First-principles data

When the recoil ejection of SiH3 from the surface of Si(110), with one H on each top Si atom, then modified (added H: 4.8 per nm²) (kick along the outward normal to the group SiH3 as a whole, which has 1 Si-Si bond to the surface and whose Si lies 0.97 Å below the highest atom, 1.25 nm² cell at 0 K) is calculated with r²SCAN+rVV10 on r²SCAN geometries (remark: the same calculation in r2SCAN missed its lab check on differences between elements' cohesive energies), the frozen-geometry removal energy E_rem of neutral SiH3 is 3.05 eV.